## MoO2NBr adsorbed on Mo/N-terminated β-Mo2N(001)
rev-vdW-DF2 results
r(Mo–O) within the adsorbate: 1.97 Å